We ran SevenNet-0 (machine-learned potential) on a nanosheet of TiSnS3Se in Cm (1 layer) (remark: doubtful: it includes the strain energy of another functional's geometry) and found that its energy of formation is -0.82 eV/atom.
We ran r²SCAN+rVV10 on Mn3PtS8 in R-3m and found that its energy of formation is -0.78 eV/atom.
We ran HSE on CaMg5Zn2 in Immm and found that its energy of formation is -0.09 eV/atom.
We ran r²SCAN on LiBa2Sr2B3N6 in Fmmm and found that its energy of formation is -1.27 eV/atom.